| compound | symmetry | method | result |
|---|---|---|---|
| Sn₆SiGe₅ | No. 8 | r²SCAN | mean atomic volume 28.4 A^3/atom |
| InGaAl2Sb2As2 | Cm | HSE06 | calculated VBM–CBM gap 0.90 eV |
| MgCdHgSe₃ | No. 8 | PBEsol | mean atomic volume 27.8 A^3/atom |
| PbTiF₆ | No. 225 | vdW-DF-cx | harmonic average of the effective mass of holes over crystal directions 0.681 mₑ; Hill shear modulus 13.49 GPa; E_Hill 37.43 GPa; stiffness matrix element C11 142.2 GPa; stiffness matrix element C12 11.57 GPa |